According to GGA-PBE, Mg12CdAgIn2 (I4/mmm, no. 139) has a volume per atom of 22.1 Å³/atom.